Computed values

DFT-PBEsol run on ZrNb₂Mo₃ [P4/mmm] finished: volume = 16.8 Å³/atom
DFT-r2SCAN run on HfTiRu₂ [Fm-3m], +2.4% equibiaxial strain in (001) finished: volume = 16.2 Å³/atom